Computed values

beta-Ga2O3 in C2/m, no. 12, complex formed by Ti at the Ga position and N at the O position (Ti_{Ga}–N_{O}), ground-state structure at each charge state q by HSE06 (remark: the pair may not be bound; the supercell may bias an open shell's anisotropy; not checked against measurements) -> change in formation energy per unit tensile biaxial strain in the (001) plane for charge state +1 with the Fermi level at the valence band maximum -84 meV/%, ∂E_form/∂ε for [100] uniaxial loading with free lateral relaxation, tensile strain positive, charge +1, Fermi energy at the VBM -28 meV/%